Task: estimate the r2SCAN molecular dynamics result for the recoil ejection of Cl from the surface of pristine Si(100) in the p(2×2) buckled-dimer reconstruction after an uptake of 8.5 Cl atoms nm⁻² (outermost Cl coordinated to 1 Si of the surface, kicked straight out along the normal, lateral cell area 1.18 nm², 0 K) (remark: not checked against measurements).
Answer: outward E_kin of Cl₃Si after escape (estimate for 5.229 eV recoil) 0.34 eV, outward E_kin of Cl₃Si after escape (estimate for 6.067 eV recoil) 0.48 eV and outward E_kin of Cl₃Si after escape (estimate for 6.401 eV recoil) 0.41 eV